Calculated properties

Crystal, Space group, Functional, Theoretical largest spacing between adjacent energy levels near the Fermi level [eV], Theoretical energy of the lowest unoccupied state relative to the highest occupied state [eV]
TaIrO4, C2/m, DFT-r2SCAN, 1.507, 1.507